DFT results

Measurements on Mg2GeO4 (spinel, Fd-3m) find an optical gap of 5.1 eV (film, spectroscopic ellipsometry). hybrid DFT (HSE06) gives spinel magnesium orthogermanate a calculated E$_g$ (direct) of 5.22 eV.

hybrid DFT (HSE06) predicts that CsRb$_2$BiV$_2$O$_8$ [P$\bar{3}$m1, No. 164] has a calculated E$_g$ (direct) of 4.68 eV.

HSE06+D3 gives Zn$_2$ZrTiN$_4$ [Pc, No. 7] a calculated E$_g$ (direct) of 4.13 eV, a ρ of 5.46 g cm⁻³ and an E$_{hull}$ (compound itself excluded from the hull) of 59 meV/atom.

hybrid DFT (HSE06) predicts that TaReO6 [P21] has a calculated E$_g$ (direct) of 2.32 eV.

vdW-DF-cx predicts that NbTe2I2 [C2/m] has a calculated E$_g$ (direct) of 0.16 eV.

hybrid DFT (HSE06) gives NaAs$_4$O$_6$Br [R3m, No. 160] a calculated E$_g$ (direct) of 4.60 eV.

hybrid DFT (HSE06) gives ScAlN$_2$ [P6$_3$mc, No. 186] a calculated E$_g$ (direct) of 4.59 eV.

hybrid DFT (HSE06) gives indium oxyfluoride [Fddd, No. 70] a calculated E$_g$ (direct) of 3.18 eV.

r2SCAN+rVV10 predicts that BiOBr$_2$ [I4/mmm, No. 139] has a calculated E$_g$ (direct) of 0.69 eV.

DFT (r2SCAN) gives NaVO$_3$·H$_2$O [P2$_1$, No. 4] a calculated E$_g$ (direct) of 3.46 eV.

hybrid DFT (HSE06) predicts that NaYPo$_2$ [I4$_1$/amd, No. 141] has a calculated E$_g$ (direct) of 1.44 eV.

hybrid DFT (HSE06) predicts that NdCdPO [R$\bar{3}$m, No. 166] (remark: 4f levels left out) has a calculated E$_g$ (direct) of 2.01 eV.